Calculated properties

layered hexagonal AlN co-doped with 16.7 cat% Be and 16.7 cat% Hf, held flat, unstressed, disorder represented by a single Al32Be8Hf8N48 quasirandom cell / r2SCAN+rVV10 / effective coordination number of N: 4.1 / mean bond length of N: 1.939 Å
wurtzite-type AlN with calcium substituted on 8.33% and tin on 8.33% of the cation sites, unstressed, disorder represented by a single Al40Ca4Sn4N48 quasirandom cell / r2SCAN+rVV10 / effective coordination number of N: 3.7 / mean bond length of N: 1.917 Å